DFT results

We ran r²SCAN with HSE06 band edges on silicon replacing zinc in wurtzite ZnO (in the growth that favours it most, with chemical potentials relative to the elements of -2.73 eV for Si and 0 eV for Zn) (remark: not checked against measurements) and found that its E_f(q = +2, EF = E_VBM) is -4.17 eV and its formation energy with the Fermi level at midgap is -1.62 eV.

When nickel replacing indium in zinc-blende InSb (in the growth that favours it most, with chemical potentials relative to the elements of -0.33 eV for Ni and -0.19 eV for In) is calculated with r²SCAN+rVV10 with HSE06 band edges (remark: an unsure finite-size correction; not checked against measurements), the E_f(q = 0, EF = E_VBM) is 1.96 eV, the E_f(q = -1, EF = E_VBM) is 2.06 eV, the E_f(q = -2, EF = E_VBM) is 2.74 eV and the formation energy with the Fermi level at midgap is 1.87 eV.

We ran r²SCAN with HSE06 band edges on an interstitial zinc atom in C40 MoSi2 (in the growth that favours it most, with chemical potentials relative to the elements of 0 eV for Zn) (remark: an unsure finite-size correction; a lower state may be missing; not checked against measurements) and found that its E_f(q = +2, EF = E_VBM) is 5.41 eV, its E_f(q = 0, EF = E_VBM) is 6.32 eV, its E_f(q = -2, EF = E_VBM) is 7.46 eV and its formation energy with the Fermi level at midgap is 5.94 eV.

We ran r²SCAN with HSE06 band edges on tungsten replacing calcium in fluorite CaF2 (in the growth that favours it most, with chemical potentials relative to the elements of 0 eV for W and -5.96 eV for Ca) (remark: an unsure finite-size correction; not checked against measurements) and found that its E_f(q = +4, EF = E_VBM) is -13.16 eV and its E_f(q = +3, EF = E_VBM) is -11.61 eV.

We ran hybrid DFT (HSE06) on titanium replacing molybdenum in molybdenite (MoS2) (P63/mmc, no. 194) (with the pure elements as reservoirs) (remark: not converged with the cell's size; a hybrid suits this metal reservoir poorly; not checked against measurements) and found that its E_f(q = 0, EF = E_VBM) is -0.41 eV.

We ran hybrid DFT (HSE06) on an interstitial arsenic atom in rhombohedral BaTiO3 (R3m, no. 160) (with the pure elements as reservoirs) (remark: a lower state may be missing; an unsure finite-size correction; not checked against measurements) and found that its E_f(q = +5, EF = E_VBM) is -5.07 eV.

We ran hybrid DFT (HSE06) on erbium replacing germanium in zinc-blende GeSi (with the pure elements as reservoirs) (remark: not converged with the cell's size; the guest's 4f shell is frozen; not checked against measurements) and found that its E_f(q = +1, EF = E_VBM) is 2.36 eV and its E_f(q = 0, EF = E_VBM) is 2.52 eV.

When interstitial B in β-Si3N4 (P63/m) (in the growth that favours it most, with chemical potentials relative to the elements of -0.51 eV for B) is calculated with r²SCAN with HSE06 band edges (remark: a lower state may be missing; an unsure finite-size correction; not checked against measurements), the E_f(q = +3, EF = E_VBM) is 0.17 eV and the E_f(q = -3, EF = E_VBM) is 19.05 eV.

We ran r²SCAN with HSE06 band edges on an interstitial titanium atom in hexagonal La2O3 (in the growth that favours it most, with chemical potentials relative to the elements of -0.03 eV for Ti) (remark: a lower state may be missing; an unsure finite-size correction; not checked against measurements) and found that its E_f(q = +4, EF = E_VBM) is -10.95 eV and its formation energy with the Fermi level at midgap is -0.38 eV.

We ran r²SCAN with HSE06 band edges on potassium replacing indium in rhombohedral ZnInGaO4 (R3m, no. 160) (in the growth that favours it most, with chemical potentials relative to the elements of -2.23 eV for K and -2.98 eV for In) (remark: not checked against measurements) and found that its E_f(q = -2, EF = E_VBM) is 6.98 eV and its formation energy with the Fermi level at midgap is 3.95 eV.

When sulfur replacing oxygen in tetragonal PbTiO3 (on the 1b site with 1 Ti neighbours at a mean 1.76 Å, in the growth that favours it most, with chemical potentials relative to the elements of -0.68 eV for S and -2.04 eV for O) is calculated with r²SCAN with HSE06 band edges (remark: not checked against measurements), the E_f(q = +5, EF = E_VBM) is -0.28 eV, the E_f(q = +4, EF = E_VBM) is 0.12 eV, the E_f(q = +3, EF = E_VBM) is 0.53 eV, the E_f(q = +2, EF = E_VBM) is 0.99 eV, the E_f(q = +1, EF = E_VBM) is 1.34 eV and the E_f(q = 0, EF = E_VBM) is 1.81 eV.

We ran hybrid DFT (HSE06) on interstitial Ag in B-Ta2O5 (C2/c) (with the pure elements as reservoirs) (remark: a lower state may be missing; an unsure finite-size correction; not checked against measurements) and found that its E_f(q = +5, EF = E_VBM) is -3.89 eV.

When an interstitial ruthenium atom in 4H-SiC (in the growth that favours it most, with chemical potentials relative to the elements of -0.73 eV for Ru) is calculated with r²SCAN with HSE06 band edges (remark: a lower state may be missing; not checked against measurements), the E_f(q = +2, EF = E_VBM) is 4.82 eV, the E_f(q = +1, EF = E_VBM) is 7.01 eV, the E_f(q = 0, EF = E_VBM) is 9.22 eV, the E_f(q = -1, EF = E_VBM) is 11.45 eV, the E_f(q = -2, EF = E_VBM) is 14.03 eV and the formation energy with the Fermi level at midgap is 7.95 eV.

When nitrogen replacing oxygen in ferroelectric orthorhombic HfO2 (on the 4a site with 3 Hf + 1 O neighbours at a mean 2.21 Å, in the growth that favours it most, with chemical potentials relative to the elements of -1.03 eV for N and -4.07 eV for O) is calculated with r²SCAN with HSE06 band edges (remark: an unsure finite-size correction; not checked against measurements), the E_f(q = +5, EF = E_VBM) is -3.03 eV.

When an interstitial silver atom in B1 MgO (in the growth that favours it most, with chemical potentials relative to the elements of 0 eV for Ag) is calculated with r²SCAN with HSE06 band edges (remark: a lower state may be missing; not checked against measurements), the E_f(q = +1, EF = E_VBM) is 6.65 eV, the E_f(q = 0, EF = E_VBM) is 12.29 eV, the E_f(q = -1, EF = E_VBM) is 18.60 eV and the formation energy with the Fermi level at midgap is 9.91 eV.

We ran r²SCAN with HSE06 band edges on an interstitial chlorine atom in LiNbO3-type LiTaO3 (in the growth that favours it most, with chemical potentials relative to the elements of -1.2 eV for Cl) (remark: a lower state may be missing; not checked against measurements) and found that its E_f(q = 0, EF = E_VBM) is 5.85 eV, its E_f(q = -1, EF = E_VBM) is 8.06 eV and its formation energy with the Fermi level at midgap is 5.34 eV.

When chlorine replacing nitrogen in monoclinic GaAl7N8 (Cm, no. 8) (an ordered alloy, on the 4b site with 3 Al + 1 Ga neighbours at a mean 1.90 Å, in the growth that favours it most, with chemical potentials relative to the elements of -1.82 eV for Cl and -1.3 eV for N) is calculated with r²SCAN with HSE06 band edges (remark: a lower state may be missing; not converged with the cell's size; not checked against measurements), the E_f(q = +2, EF = E_VBM) is -1.42 eV, the E_f(q = 0, EF = E_VBM) is 7.53 eV and the formation energy with the Fermi level at midgap is 3.81 eV.

We ran r²SCAN with HSE06 band edges on rhodium replacing zirconium in t-ZrO2 (in the growth that favours it most, with chemical potentials relative to the elements of -0.32 eV for Rh and -8.6 eV for Zr) (remark: an unsure finite-size correction; not checked against measurements) and found that its E_f(q = +7, EF = E_VBM) is -6.59 eV.

We ran r²SCAN with HSE06 band edges on an interstitial platinum atom in rhombohedral perovskite LaAlO3 (in the growth that favours it most, with chemical potentials relative to the elements of 0 eV for Pt) (remark: a lower state may be missing; not checked against measurements) and found that its E_f(q = +2, EF = E_VBM) is 2.00 eV, its E_f(q = +1, EF = E_VBM) is 5.67 eV, its E_f(q = 0, EF = E_VBM) is 9.09 eV and its formation energy with the Fermi level at midgap is 7.32 eV.

We ran r²SCAN with HSE06 band edges on C on O's site in bixbyite In2O3 (Ia-3) (in the growth that favours it most, with chemical potentials relative to the elements of 0 eV for C and -3.07 eV for O) (remark: an unsure finite-size correction; not checked against measurements) and found that its E_f(q = +4, EF = E_VBM) is -4.75 eV.

We ran hybrid DFT (HSE06) on interstitial Au in diamond-cubic Ge (Fd-3m) (with the pure elements as reservoirs) (remark: an unsure finite-size correction; a lower state may be missing; the guest may have taken a host atom's site; not checked against measurements) and found that its E_f(q = -1, EF = E_VBM) is 3.61 eV.

When an interstitial boron atom in orthorhombic GeAsSe (Pnna, no. 52) (in the growth that favours it most, with chemical potentials relative to the elements of -0.22 eV for B) is calculated with r²SCAN+rVV10 with HSE06 band edges (remark: a lower state may be missing; the guest may have taken a host atom's site; not checked against measurements), the E_f(q = +1, EF = E_VBM) is 1.18 eV and the formation energy with the Fermi level at midgap is 2.31 eV.

We ran r²SCAN with HSE06 band edges on fluorine replacing sulfur in hawleyite (CdS) (in the growth that favours it most, with chemical potentials relative to the elements of -3.75 eV for F and -1.61 eV for S) (remark: not checked against measurements) and found that its E_f(q = +1, EF = E_VBM) is -0.70 eV, its E_f(q = -1, EF = E_VBM) is 3.59 eV and its formation energy with the Fermi level at midgap is 0.35 eV.

When an interstitial chlorine atom in alpha-GeTe (R3m, no. 160) (in the growth that favours it most, with chemical potentials relative to the elements of -1.42 eV for Cl) is calculated with r²SCAN+rVV10 with HSE06 band edges + a hydrogenic model with r²SCAN's band mass (remark: a lower state may be missing; not checked against measurements), the E_f(q = 0, EF = E_VBM) is 2.13 eV.

We ran r²SCAN with HSE06 band edges on antimony replacing aluminum in monoclinic YAl3N4 (Cm, no. 8) (an ordered alloy, on the 2a site with 4 N neighbours at a mean 1.96 Å, in the growth that favours it most, with chemical potentials relative to the elements of 0 eV for Sb and -2.23 eV for Al) (remark: the host itself is unstable; the chemical potentials are unsure; an unsure finite-size correction; not checked against measurements) and found that its E_f(q = -4, EF = E_VBM) is 16.32 eV.

When an interstitial silicon atom in anatase TiO2 (in the growth that favours it most, with chemical potentials relative to the elements of -1.08 eV for Si) is calculated with r²SCAN with HSE06 band edges (remark: a lower state may be missing; not checked against measurements), the E_f(q = +4, EF = E_VBM) is -13.47 eV and the formation energy with the Fermi level at midgap is -6.20 eV.

We ran r²SCAN with HSE06 band edges + a hydrogenic model with r²SCAN's band mass on fluorine replacing oxygen in argutite (GeO2) (in the growth that favours it most, with chemical potentials relative to the elements of -3.29 eV for F and -2.73 eV for O) (remark: not checked against measurements) and found that its E_f(q = 0, EF = E_VBM) is 1.50 eV.

We ran r²SCAN with HSE06 band edges on an interstitial chlorine atom in zircon-type HfSiO4 (in the growth that favours it most, with chemical potentials relative to the elements of -1.2 eV for Cl) (remark: a lower state may be missing; the guest may have taken a host atom's site; not checked against measurements) and found that its E_f(q = -3, EF = E_VBM) is 21.93 eV.

We ran r²SCAN with HSE06 band edges on an interstitial cobalt atom in rhombohedral AlF3 (in the growth that favours it most, with chemical potentials relative to the elements of 0 eV for Co) (remark: a lower state may be missing; an unsure finite-size correction; not checked against measurements) and found that its E_f(q = +2, EF = E_VBM) is -7.51 eV and its E_f(q = -3, EF = E_VBM) is 36.79 eV.

We ran r²SCAN+rVV10 with HSE06 band edges on an interstitial phosphorus atom in cubic In3AlAs4 (P-43m, no. 215) (an ordered alloy, in the growth that favours it most, with chemical potentials relative to the elements of -0.24 eV for P) (remark: a lower state may be missing; not checked against measurements) and found that its E_f(q = +3, EF = E_VBM) is 2.40 eV, its E_f(q = +2, EF = E_VBM) is 2.39 eV, its E_f(q = +1, EF = E_VBM) is 2.23 eV, its E_f(q = 0, EF = E_VBM) is 2.95 eV, its E_f(q = -1, EF = E_VBM) is 4.02 eV and its formation energy with the Fermi level at midgap is 2.75 eV.

When N on Se's site in zinc-blende ZnSe (F-43m) (in the growth that favours it most, with chemical potentials relative to the elements of -1.03 eV for N and -1.7 eV for Se) is calculated with r²SCAN with HSE06 band edges + a hydrogenic model with r²SCAN's band mass (remark: not checked against measurements), the E_f(q = 0, EF = E_VBM) is 2.88 eV.

When substitutional arsenic in diamond (C) (in the growth that favours it most, with chemical potentials relative to the elements of 0 eV for As and 0.12 eV for C) is calculated with r²SCAN with HSE06 band edges (remark: not converged with the cell's size; not checked against measurements), the E_f(q = +1, EF = E_VBM) is 5.90 eV, the E_f(q = 0, EF = E_VBM) is 10.93 eV and the formation energy with the Fermi level at midgap is 8.55 eV.